Calculated properties

the reaction Si3H8* → SiH3SiH2SiH2* + H* on Ni/Si-terminated NiSi(111) precovered with 1.9 Me-amd per nm², 1.54 nm² cell, Me-amd: N,N'-dimethylacetamidinate
functional: harmonic transition-state theory on optB88-vdW//rev-vdW-DF2
remark: the same calculation in rev-vdW-DF2 missed its lab check on clean surfaces' barriers; the layer rearranges into a higher form than its reference, and a lower one may exist; an adsorbed state may be short-lived; it may split as it lands; the search may have missed a lower arrangement of the layer; the saddle is mainly another motion than the bond's breaking; may be too fast, as any rise to the separated fragments isn't counted; a reactant or product has no intact minimum
200 °C forward rate constant, log10(k/s⁻¹): 8.0
300 °C forward rate constant, log10(k/s⁻¹): 8.6
400 °C forward rate constant, log10(k/s⁻¹): 9.1

Ge(100)-(2×1), with one OH and one H on each dimer, and every OH on the same side of the row, C atom (in C2H6In; bonded to 3 H and In; one of 2 alike) of reacted InMe3 (split into C2H6In (on O) and CH3 (on Ge)), coverage 0.78 per nm²
functional: r2SCAN on r2SCAN+rVV10 geometries
remark: other products may be lower
atoms-in-molecules (AIM) charge on C in the ground state: -0.31 e
atoms-in-molecules (AIM) charge on C with the core vacancy present and its charge counted: -1.21 e
extra electrons in the adsorbate's Bader volumes with the core hole relative to the ground state (overestimate of charge transfer): 0.16
range of initial-state C 1s core-level shifts among like atoms (max − min): 0.17 eV

gas-phase dissociative ionization e⁻ + AsMe2(OtBu) → AsMe2⁺ + OtBu + 2 e⁻
functional: r2SCAN-D4//ωB97X-D3(BJ)
remark: not checked against measurements
thermodynamic threshold (T = 0 K): 10.87 eV

4H-SiC:V (P63mc, 1.56% of Si sites, [V] = 7.6×10²⁰ cm⁻³), periodic array of neutral dopants, site beside 4 C (quasi-cubic), at the undoped r2SCAN lattice, site symmetry m, no spin-orbit coupling
functional: LAK on r2SCAN geometries
remark: not checked against measurements; another form is close in energy, and other methods may prefer it; other states lie between the host-like edges
calculated lowest unoccupied minus highest occupied band energy in the doped supercell over the k-point set: 0.859 eV

pristine bixbyite-type Y2O3(111), surface Y atom (bonded to 5 O, and to O of the adsorbate; 0.8 Å below the adsorbate-free surface's top heavy atom) beside reacted hexafluoroacetylacetone (enol) (split into C5HF6O2 (on Y) and H (on O)), coverage 0.52 per nm²
functional: r2SCAN ΔSCF on r2SCAN+rVV10 geometries
remark: its lab check passed, but had no case like this; other products may be lower; less sure for a transition metal in a compound
E_B(Y 3d5/2) − E_B(substrate Y 3d5/2): 0.46 eV
ΔBE_initial(Y 3d5/2) vs. substrate peak: 0.35 eV
core-hole screening contribution to the Y 3d5/2 BE shift relative to the substrate signal: 0.11 eV

extra Tl atom in porous organosilicate glass (SiCOH) with two methyl groups to three Si, charge 0, mean over cells' lowest sites
functional: r2SCAN
remark: the glass is a bond-switching model
Bader charge of Tl: 0.11 e
M_tot: 1 Bohr magnetons

bilayer of GaSe-type In2SeTe (Te-In-In-Se from the bottom) on GaSe-type In2SeTe (Se-In-In-Te from the bottom) sliding from AbbA BaaB to AbbA CbbC stacking, sites lettered from the bottom, anions in capitals
functional: rev-vdW-DF2
remark: not checked against measurements
a (constrained to the monolayer lattice constant a_ML): 4.183 Å

GaN(0001) with its top Ga layer fully capped by NH2 and NH3 in a 3:1 ratio, reacted HCOOH (split into CHO2 (with no bond to the surface) and H (on N)), coverage 0.95 per nm²
functional: r2SCAN on r2SCAN+rVV10 geometries
remark: the slab has an unscreened polarization field; other products may be lower
adsorption-induced vacuum level shift ΔE_vac (relative to the surface without adsorbate): 0.95 eV

the aqueous cleavage of the Zr-O bond of ZrF3-OSi(OH)3 (a cluster model of a silicate of Zr) by H3PO4, 3 further explicit waters, etchant at 1 mol/L, a path on which the metal first binds the new group
functional: r2SCAN-D4/SMD//B3LYP-D4
remark: this method missed its lab check; the change with temperature is unreliable; the metal has fewer neighbors than in many solids, so may react far more easily than its film; the metal may hold too few waters; ωB97M-V's barriers on metals are below measured ones; forms with a further bridge, which can be much lower, were left out
log10 of the pseudo-first-order Eyring rate constant per bond in s⁻¹ at 80 °C and 1 mol/L etchant: 8.3
log10 of the pseudo-first-order Eyring rate constant per bond in s⁻¹ at 160 °C and 1 mol/L etchant: 9.2

sinoite (Si2N2O), substitutional C on the N site, net spin 0 μB at charge +1 and 1 μB at charge 0
functional: DD-r2SCAN
offset ΔQ of the potential energy curve minima for charge states +1 and 0: 1.21 amu^½ Å
ΔR_max between charge states +1 and 0: 0.15 Å

the reaction Si3H8* → SiH3SiH2* + SiH3* on Si-terminated tetragonal MoSi2(112) precovered with 6.5 Br per nm², 1.24 nm² cell
functional: RPBE//rev-vdW-DF2
remark: the layer has a lower arrangement that the search missed; the barrier may be too high, as the path starts above the reactants' lowest state; the surface itself rearranges; the layer rearranges into a higher form than its reference, and a lower one may exist
E_TS relative to the gas-phase reactant: 3.31 eV
transition-state energy relative to that on the clean surface, both referenced to the gas phase: 2.28 eV

rutile GeO2 (P42/mnm), substitutional N on the O site, charge -1, C2v symmetry
functional: HSE06 at r2SCAN's lattice
⟨d(N–Ge)⟩ over 3 Ge neighbors of the defect N: 1.815 Å

silver in place of an tungsten atom in amorphous W50Si20N30, mean over sites
functional: r2SCAN
remark: not checked against measurements; a learned potential made the glass; the glass settled further at some sites
substitutional defect formation energy (bulk Ag and bulk W reservoirs): 2.10 eV

Mn occupying the Si site at the Σ9 (221)[1-10] symmetric tilt grain boundary of fluorite-type CoSi2, one solute atom per 1.27 nm²
functional: r2SCAN
remark: not checked against measurements
ΔW_sep per solute atom (Rice-Wang), solute at the most stable site of either fracture surface, negative for embrittlement: -0.04 eV
change in work of separation per unit area (solute at its most stable site on either fracture surface): -0.01 J m-2
free surface segregation energy E_seg (bulk CoSi2 substitutional reference, solute in its lowest-energy site on either fracture surface, exothermic negative): -0.81 eV

Mg-doped Σ3 (111)[1-10] coherent twin grain boundary of fcc Rh, substituting for Rh, 3.2 solute atoms per nm²
functional: LAK + Landauer transport
remark: the same calculation in r2SCAN missed its lab check on pure metals' clean boundaries; may not be converged
excess specific resistance relative to the clean boundary: 0.223 fΩ m²
area-specific resistance: 0.290 fΩ m²
mean electron reflectance: 39.3 %
Landauer conductance divided by cross-sectional area: 1.356 ×10¹⁵ S/m²

wurtzite Al0.67Sc0.33N(0001) film sandwiched between Ti-terminated TiN(111) electrodes under short-circuit conditions, 8 cation planes thick, ordered alloy with zigzag chains of the rarer cation, rock-salt TiN strained to fit the film, single domain, with 1/3 O added for each outermost cation at its top interface, polarized away from the top interface
functional: PBEsol on r2SCAN+rVV10 geometries
remark: not checked against measurements; the electrode is strained by up to 5.6%; an interface reacted; sensitive to spin; carriers spilled into the film in r2SCAN+rVV10, so barriers and fields reflect a pinned band edge, not the interface
out-of-plane electric field E_film (negative if opposed to the polarization P): 10.6 MV/cm